| Compound | Space group | System | Theory | Cell volume per atom [Å³/atom] |
|---|---|---|---|---|
| PdSe2Br6 | P-1 | - | r2SCAN+D3(BJ) | 30.7 |
| DyHO2 | P21/m | - | MACE-MPA-0 (machine-learned potential) | 11.3 |
| Al6Co2Cu3Ni | Pm | +4.5% uniaxial strain along [001] | r2SCAN meta-GGA | 12.4 |
| Br6IrZn | R-3 | - | DFT (PBEsol) | 24.2 |